{"formula": "CsBa₄Pt₄Au", "sg": "Cmc2₁, orthorhombic", "case": "nonmagnetic calculation", "xc": "DFT (PBE)", "calculated density [g/cm3]": 8.34, "cohesive energy [eV per atom]": 3.99, "D(EF) [per eV per atom]": 0.38}
{"formula": "CoAlO₃", "sg": "R3̄, rhombohedral", "case": "ion: Cu, by: interstitial", "xc": "the learned potential PET-MAD (on structures that it relaxed and DFT didn't)", "activation energy for interstitial copper hopping from a machine-learning force field [eV]": 3.38, "MLFF-predicted migration energy Em for 3D diffusion of Cu_i [eV]": 3.38}
{"formula": "LiThSnSb", "sg": "P4/nmm, tetragonal", "xc": "r2SCAN+rVV10", "E_form [eV per atom]": -0.83}
{"formula": "SrTaSbO₆", "sg": "P312, trigonal", "xc": "HSE06 hybrid DFT", "calculated Eg^dir [eV]": 4.83}